DFT results

| compound | symmetry | functional | remark | result |
|---|---|---|---|---|
| Al3Sn | I4/mmm | PBEsol | without LO-TO splitting | highest zone-center phonon frequency 245 cm-1 |
| Ca3FeN3 | P63/m | PBEsol | - | volume 15.4 Å³/atom |